{"formula": "hexagonal zirconium boride (ZrB2)", "sg": "No. 191", "case": "AlB2-type structure, in tension along [2-1-10], other stresses relaxed", "xc": "r²SCAN", "remark": "past the first instability in r2SCAN", "transverse strain perpendicular to the loading direction and to [0001] at 27.5% tensile strain [%]": -0.8, "transverse strain perpendicular to the loading direction and to [0001] at 30% tensile strain [%]": -1.1, "transverse strain perpendicular to the loading direction and to [0001] at 32.5% tensile strain [%]": -1.5}